Crystal & Symmetry & Case & Method & Remark & Result \\
\hline
aqueous-phase Ge–H bond breaking by F⁻ attack on a GeH(GeH3)(OH)–H cluster representing germanium & - & 3 extra explicit H2O, [etchant] = 1 M, associative pathway & ωB97M-V/C-PCM//B3LYP-D4 & this method missed its lab check & Gibbs energy of the reactant complex relative to the separated reactants (25 °C) 26.7 kJ/mol; Gibbs energy of the first transition state relative to the separated reactants (Ge-F forms, 25 °C) 103.8 kJ/mol; Gibbs energy of the first intermediate relative to the separated reactants (adduct, 25 °C) 49.6 kJ/mol; Gibbs energy of the second intermediate relative to the separated reactants (with the bond broken and a new group on the center, 25 °C) 140.7 kJ/mol; Gibbs energy of the product complex relative to the separated reactants (25 °C) 13.2 kJ/mol \\
free pair of neutral potassium and titanium atoms & - & lowest electronic state found, relative to the separated-atom limit & scalar-relativistic MP2 & not checked against measurements & interaction energy (0.25 Å apart) 5163.5 eV; interaction energy (0.3 Å apart) 3396.3 eV; interaction energy (0.35 Å apart) 2325.7 eV; interaction energy (0.4 Å apart) 1643.5 eV; interaction energy (0.45 Å apart) 1191.5 eV; interaction energy (0.6 Å apart) 532.2 eV \\
iridium deposition via IrH(PF3)4(g) + 1/4 CH3CH2I(g) → Ir(s) + 4 PF3(g) + 1/2 CH4(g) + 1/4 HI(g) & - & - & RPBE//rev-vdW-DF2 & this method missed its lab check, putting depositions too far uphill & electronic reaction energy 1.36 eV; reaction free energy with each gas at 1 bar (200 °C) -1.50 eV; reaction free energy with each gas at 1 bar (300 °C) -2.04 eV; reaction free energy with each gas at 1 bar (400 °C) -2.57 eV \\
bond cleavage in NH3* to yield NH2* and H* on Ru(0001) with an acetylacetonate adlayer of 2.5 ligands nm⁻² & - & 1.59 nm² cell, acac: acetylacetonate & rev-vdW-DF2 & not checked against measurements & reaction energy (each species adsorbed separately) 0.22 eV \\
tetragonal Mo2N & I4_1/amd & suspended (001)-oriented film, 0.79 nm in thickness,, 12 atomic layers, 300 K, current along the less conductive in-plane <100> axis & RPBE on rescaled r2SCAN geometries & not checked against measurements & ballistic conductance per width (Fermi level shifted by -0.2 eV) 6.71 G₀/nm; ballistic conductance per width (Fermi level shifted by -0.1 eV) 5.51 G₀/nm; ballistic conductance per width (Fermi level shifted by +0.1 eV) 4.37 G₀/nm; ballistic conductance per width (Fermi level shifted by +0.2 eV) 5.13 G₀/nm \\
amorphous 3:1:2 indium-gallium-zinc oxide & - & In atom (neighbours O at 2.04, 2.10, 2.12 and 2.23 Å; H at 1.77 Å; nearest metal Zn at 2.99 Å; 1.77 Å from the defect) at an O vacancy holding one H (charge +1; as H on metal; the missing O was bonded to 4 In; nearest metals In at 2.0 Å, In at 2.3 Å, In at 2.4 Å, In at 2.4 Å and In at 3.4 Å) & r2SCAN & such values missed their lab check, which had only other elements; a learned potential made the glass; the structure isn't a minimum in HSE06; includes a lasting rearrangement of the glass & quadrupole coupling C_Q of ¹¹⁵In -253 MHz; field-gradient asymmetry η 0.71 \\
model of the nitrided Si(001)–SiO2 interface & - & N atom (bonded to 3 Si at 1.75 to 1.78 Å; 3.4 Å from the defect's centre; 2.1 Å into the amorphous SiO2 from the interface) at a Si dangling bond (backed by three Si, a centre of the Pb family) (charge 0; spin moment 1 μB; 1.0 Å into the Si from the interface) in a stack & r2SCAN ΔSCF on HSE06 geometries & atoms' shifts narrowly missed their lab check; one small model of the interface; the mean of any spin-split line & core-level N 1s binding-energy shift (relative to the same atom without the defect) 0.00 eV \\
HfO2 in the polar orthorhombic Pca2_1 phase & - & -2% biaxially strained (011) film, homogeneous polarization reversal along the T-phase path & HSE06 on r2SCAN+rVV10 geometries & - & theoretical band gap (at the transition state) 6.38 eV \\
an isolated pair of neutral P and As atoms & - & lowest electronic state found, classical scattering by the repulsive part of the potential, by centre-of-mass energy & scalar-relativistic r2SCAN & not checked against measurements & momentum-transfer cross section (at 100 eV) 3.42 Å²; momentum-transfer cross section (at 300 eV) 1.97 Å²; momentum-transfer cross section (at 1000 eV) 1.00 Å²; momentum-transfer cross section (at 3000 eV) 0.467 Å² \\
gas-phase dissociative ionization e⁻ + SeH(OtBu) → SeH + OtBu⁺ (rearranged) + 2 e⁻ & - & - & ωB97M-V//ωB97X-D3(BJ) & not checked against measurements & thermochemical threshold energy at 0 K 7.98 eV \\
amorphous InGaZnO4 generated with a cooling rate of 3 K/ps & - & In atom (with a share of the trapped electrons; neighbours O at 2.13, 2.15, 2.18 and 2.53 Å; nearest metal In at 2.82 Å; 3.31 Å from the defect) at interstitial H (charge -1; as a hydroxyl; nearest metals In at 2.3 Å, Ga at 2.5 Å, In at 2.5 Å, Ga at 2.8 Å and Zn at 3.0 Å) & LAK ΔSCF on r2SCAN geometries & not checked against measurements; a learned potential made the glass; metals trap two of the electrons, and in HSE06 such forms are almost never as stable as charge +1; without the cell's charged background, about 0.2 eV higher per unit of positive charge & core-level In 3d binding-energy shift (relative to its element's mean in the defect-free film) -0.59 eV \\
cubic CoSi2 & Fm-3m & suspended (110)-oriented film, 0.75 nm in thickness,, at 300 K, for charge transport in the [1-10] direction in a slab of 4 atomic planes & r2SCAN & not checked against measurements & ballistic conductance per width 7.26 G₀/nm; ballistic conductance per cross-sectional area 0.748 ×10¹⁵ S/m²; ratio to the bulk's ballistic conductance per area 0.937; ratio to the bulk's conductivity (at the same constant relaxation time) 0.571 \\